crystal  space group  system  functional  volume per atom [Å³ per atom]
AlIn3P3Sb  Pmm2  -  DFT-HSE06  26.4
AuC4K3N4  R3c  -  r2SCAN+SOC  20.0
BiBr6KNa2  R3  biaxially strained by +1.6% in the (0001) plane  DFT-r2SCAN  34.4
inverse Heusler Co2GaNi  -  -  DFT-PBEsol  11.1